First-principles data

| compound | symmetry | functional | result |
|---|---|---|---|
| rubidium lithium zirconium telluride RbLiZrTe3 | P2_1/m | r2SCAN+rVV10 | principal EFG component Vzz at the Rb site -1.65 ×10²¹ V/m²; asymmetry parameter η of the Rb EFG tensor 0.28; magnitude of the Rb quadrupole coupling constant 5.33 MHz; max. NQR freq. (Rb) 2.70 MHz; principal EFG component Vzz at the Li site 0.018 ×10²¹ V/m²; asymmetry parameter η of the Li EFG tensor 0.05 |
| Zn-Ga-Bi compound ZnGa4Bi | C2/m | DFT (r2SCAN) | principal EFG component Vzz at the Zn site -1.28 ×10²¹ V/m²; asymmetry parameter η of the Zn EFG tensor 0.97; magnitude of the Zn quadrupole coupling constant 3.77 MHz; max. NQR freq. (Zn) 1.00 MHz; principal EFG component Vzz at the Bi site 9.10 ×10²¹ V/m²; asymmetry parameter η of the Bi EFG tensor 0.81 |
| yttrium copper zinc germanide YCuZnGe2 | I-4m2 | DFT (r2SCAN) | principal EFG component Vzz at the Y site 2.12 ×10²¹ V/m²; asymmetry parameter η of the Y EFG tensor 0.00; principal EFG component Vzz at the Cu site -1.24 ×10²¹ V/m²; asymmetry parameter η of the Cu EFG tensor 0.00; magnitude of the Cu quadrupole coupling constant 6.57 MHz; max. NQR freq. (Cu) 3.29 MHz |
| La-Ag-In compound La3Ag2In | P-3m1 | DFT (r2SCAN) | principal EFG component Vzz at the In site -1.88 ×10²¹ V/m²; asymmetry parameter η of the In EFG tensor 0.00; magnitude of the In quadrupole coupling constant 35.1 MHz; max. NQR freq. (In) 5.86 MHz |
| lithium rhodium iodide LiRhI4 | C2/m | r2SCAN+rVV10 | principal EFG component Vzz at the Li site 0.057 ×10²¹ V/m²; asymmetry parameter η of the Li EFG tensor 0.41; magnitude of the Li quadrupole coupling constant 0.055 MHz; max. NQR freq. (Li) 0.028 MHz; principal EFG component Vzz at the Rh site -5.83 ×10²¹ V/m²; asymmetry parameter η of the Rh EFG tensor 0.12 |
| Mg-Mn-Pt compound Mg2MnPt3 | Cmmm | DFT (r2SCAN) | principal EFG component Vzz at the Mn site -2.24 ×10²¹ V/m²; asymmetry parameter η of the Mn EFG tensor 0.11; magnitude of the Mn quadrupole coupling constant 17.8 MHz; max. NQR freq. (Mn) 5.34 MHz |
| ZrSeS | P3m1 | r2SCAN+rVV10 | principal EFG component Vzz at the S site 0.38 ×10²¹ V/m²; asymmetry parameter η of the S EFG tensor 0.00; magnitude of the S quadrupole coupling constant 0.633 MHz; max. NQR freq. (S) 0.316 MHz |
| La-Mg-Al compound La6Mg5Al | Cmmm | DFT (r2SCAN) | principal EFG component Vzz at the Al site -0.26 ×10²¹ V/m²; asymmetry parameter η of the Al EFG tensor 0.52; magnitude of the Al quadrupole coupling constant 0.920 MHz; max. NQR freq. (Al) 0.263 MHz |
| Zr5Si2Te2 | Cmce | DFT (r2SCAN) | principal EFG component Vzz at the Si site 1.90 ×10²¹ V/m²; asymmetry parameter η of the Si EFG tensor 0.17; principal EFG component Vzz at the Te site 8.57 ×10²¹ V/m²; asymmetry parameter η of the Te EFG tensor 0.79 |
| C8H8O4Zn | P-1 | r2SCAN+rVV10 | principal EFG component Vzz at the Zn site -3.52 ×10²¹ V/m²; asymmetry parameter η of the Zn EFG tensor 0.65; magnitude of the Zn quadrupole coupling constant 10.4 MHz; max. NQR freq. (Zn) 2.92 MHz |
| CsTeS2 | P2/c | r2SCAN+rVV10 | principal EFG component Vzz at the Cs site 5.58 ×10²¹ V/m²; asymmetry parameter η of the Cs EFG tensor 0.33; magnitude of the Cs quadrupole coupling constant 0.463 MHz; max. NQR freq. (Cs) 0.098 MHz; principal EFG component Vzz at the Te site -40.3 ×10²¹ V/m²; asymmetry parameter η of the Te EFG tensor 0.94 |
| Ti-Ni-Pt compound Ti2Ni9Pt | P4/mmm | DFT (r2SCAN) | principal EFG component Vzz at the Ti site 0.04 ×10²¹ V/m² |
| DyPSeS3 | P-1 | r2SCAN+rVV10 | principal EFG component Vzz at the P site -1.95 ×10²¹ V/m²; asymmetry parameter η of the P EFG tensor 0.39; principal EFG component Vzz at the Se site 42.2 ×10²¹ V/m²; asymmetry parameter η of the Se EFG tensor 0.05 |
| germanium ditelluride (GeTe2) | Ibam | r2SCAN+rVV10 | principal EFG component Vzz at the Ge site 0.88 ×10²¹ V/m²; asymmetry parameter η of the Ge EFG tensor 0.55; magnitude of the Ge quadrupole coupling constant 4.18 MHz; max. NQR freq. (Ge) 0.680 MHz; principal EFG component Vzz at the Te site -62.7 ×10²¹ V/m²; asymmetry parameter η of the Te EFG tensor 0.34 |
| Ti-Ta-Cr compound TiTa3Cr8 | R3m | DFT (r2SCAN) | principal EFG component Vzz at the Ti site -0.02 ×10²¹ V/m² |
| thallium gadolinium sulfide TlGdS2 | R-3m | r2SCAN+rVV10 | principal EFG component Vzz at the Tl site -7.11 ×10²¹ V/m²; asymmetry parameter η of the Tl EFG tensor 0.00; principal EFG component Vzz at the Gd site 4.18 ×10²¹ V/m²; asymmetry parameter η of the Gd EFG tensor 0.03; magnitude of the Gd quadrupole coupling constant 128 MHz; max. NQR freq. (Gd) 64.1 MHz |
| FrHgSbTe3 | P21/m | r2SCAN+rVV10 | principal EFG component Vzz at the Fr site -8.11 ×10²¹ V/m²; asymmetry parameter η of the Fr EFG tensor 0.51; principal EFG component Vzz at the Sb site -9.31 ×10²¹ V/m²; asymmetry parameter η of the Sb EFG tensor 0.16; magnitude of the Sb quadrupole coupling constant 122 MHz; max. NQR freq. (Sb) 36.5 MHz |
| Rb3Pb2CeSe6 | C2/m | r2SCAN+rVV10 | principal EFG component Vzz at the Pb site -0.54 ×10²¹ V/m²; asymmetry parameter η of the Pb EFG tensor 0.39 |
| C4H16Br6N2Sn | Pnnm | r2SCAN+rVV10 | principal EFG component Vzz at the N site -1.35 ×10²¹ V/m²; asymmetry parameter η of the N EFG tensor 0.99; magnitude of the N quadrupole coupling constant 0.669 MHz; max. NQR freq. (N) 0.668 MHz; principal EFG component Vzz at the Sn site -0.24 ×10²¹ V/m²; asymmetry parameter η of the Sn EFG tensor 0.35 |
| La6Mg5Sn | Cmmm | DFT (r2SCAN) | principal EFG component Vzz at the Sn site 1.38 ×10²¹ V/m²; asymmetry parameter η of the Sn EFG tensor 0.43 |
| Ca8Ir2Zn | Cm | DFT (r2SCAN) | principal EFG component Vzz at the Zn site -2.68 ×10²¹ V/m²; asymmetry parameter η of the Zn EFG tensor 0.65; magnitude of the Zn quadrupole coupling constant 7.90 MHz; max. NQR freq. (Zn) 2.22 MHz |
| sodium iron sulfide Na2FeS2 | Ibam | DFT (r2SCAN) | principal EFG component Vzz at the Na site -0.43 ×10²¹ V/m²; asymmetry parameter η of the Na EFG tensor 0.08; magnitude of the Na quadrupole coupling constant 1.08 MHz; max. NQR freq. (Na) 0.541 MHz; principal EFG component Vzz at the Fe site -3.87 ×10²¹ V/m²; asymmetry parameter η of the Fe EFG tensor 0.79 |
| Hf3NiIr2Ga2Al | Amm2 | DFT (r2SCAN) | principal EFG component Vzz at the Ni site 3.79 ×10²¹ V/m²; asymmetry parameter η of the Ni EFG tensor 0.44; magnitude of the Ni quadrupole coupling constant 14.8 MHz; max. NQR freq. (Ni) 7.65 MHz; principal EFG component Vzz at the Ga site 4.42 ×10²¹ V/m²; asymmetry parameter η of the Ga EFG tensor 0.65 |
| Sc-Ti-In compound Sc5TiIn6 | Immm | DFT (r2SCAN) | principal EFG component Vzz at the Ti site -0.60 ×10²¹ V/m²; asymmetry parameter η of the Ti EFG tensor 0.23; magnitude of the Ti quadrupole coupling constant 3.58 MHz; max. NQR freq. (Ti) 0.764 MHz |